First-principles data

compound & system & method & remark & result \\
\hline
amorphous SiO2 with 1.4 free OH per nm² & etch step (*O)3Si(OH) + HF(g) + HF(g) → (*O)3SiF + HF(g) + H2O(g) (HF replacing OH, with a second HF as the proton's relay), at the Si that starts bonded to O at 1.62, O at 1.64, O at 1.64 and O at 1.66 Å, whose 1.62 Å bond breaks, 1.45 nm² cell & r²SCAN+rVV10 & one patch of a glass that a learned potential made; one site of one small amorphous model; the surface is metastable, as it has a lower form & zero-point contribution to the pre-reaction co-adsorption energy of the two molecules 0.18 eV \\
reduced-density amorphous InGaZnO4 (ρ = 4.75 g cm⁻³) & In atom (bonded to 5 O; to 6 O without the defect; 2.73 Å from the defect) at an O vacancy (charge +2; the missing O was bonded to 2 In and 1 Ga; nearest metals Ga at 1.7 Å, In at 2.5 Å, In at 2.7 Å, Zn at 3.1 Å and In at 3.4 Å) & LAK on r²SCAN geometries & such values missed their lab check, which had only other elements; a learned potential made the glass & ¹¹⁵In NMR quadrupolar coupling parameter C_Q 291 MHz \\
Si(100)-(2×1), with one H on each dimer atom & reaction MoOF4 → MoOF3* + F* (opening one of the surface's Si-Si bonds), 1.18 nm² cell & HSE06-D3(BJ)//r²SCAN+rVV10 & r2SCAN+rVV10 missed its lab check on barriers; a lower path may exist; a spin crossing wasn't calculated; a structure isn't fully relaxed & saddle-point energy relative to the isolated reactants 0.49 eV \\
amorphous HfO2 surface with an OH density of 6.7 nm⁻² & reaction C6H5S* + H2O → PhSH + OH* at a full inhibitor layer of benzenethiol (bound by PhSH + OH* → C6H5S* + H2O; 4.2 per nm²), simulation cell cross-section 1.19 nm² & r²SCAN+rVV10 & this method missed its lab check on layers' densities and losses; a higher saddle may lie on the way; an unconfirmed saddle; one patch of a glass that a learned potential made; the top comes before the co-reactant splits & activation energy Ea referenced to the adsorbed state 1.27 eV; saddle-point energy relative to the isolated reactants 0.15 eV \\
bare Mo(110) & reaction MoCl5 → MoCl4* + Cl* at a full inhibitor layer of acetone (bound by acetone → C3H5O* + ½ H2; 4.6 per nm²), 1.54 nm² cell & rev-vdW-DF2//r²SCAN+rVV10 & not checked against measurements; from a constrained structure, not a true saddle; the inhibitors move aside, over an unknown barrier & saddle-point energy relative to the isolated reactants -0.91 eV \\
ionization equilibrium [MoO(OH)2(H2O)3]⁺ ⇌ H⁺ + [MoO(OH)3(H2O)] + H2O in aqueous media & - & r²SCAN-D4/SMD//B3LYP-D4 with 12 explicit outer waters & the same calculation in ωB97M-V/SMD missed its lab check; the method's mean absolute error on like measurements is 2.6 log units & acid ionization constant (pK_a) at 25 °C 1.0 \\
Ru(acac) adsorbed on Ru(0001) & acac: acetylacetonate & rev-vdW-DF2 & - & d_min(Ru_ads-Ru_surf) 2.38 Å; shortest O–Ru bond length between adsorbate and surface 2.20 Å; max. C-C bond length (adsorbate) 1.50 Å; Ru–O bond length in the adsorbate 2.00 Å; longest intra-adsorbate C-O bond length 1.29 Å \\
V_N near the interfaces of Si3N4 on polar-terminated GaN & 3.9 Å inside GaN from its Ga-polar (0001) interface with Si3N4 (interface 1), bonded to 4 Ga & HISS & one site in one model; shallow levels aren't counted & equilibrium charge state with EF = E_VBM of GaN 3 e; stable charge state at the CBM of GaN -1 e \\
bond scission of adsorbed OOH that gives OH* and O* on iridium (111) & - & harmonic transition-state theory on RPBE//rev-vdW-DF2 & no saddle was found on the path & log10 of the reverse reaction rate per site in s⁻¹ at unit coverages and 300 °C -5.4 \\
gaseous C2HF3 & name: trifluoroethylene & CCSD(T)//ωB97X-D3(BJ) & - & vertical IP 10.62 eV; first adiabatic ionization energy 10.07 eV \\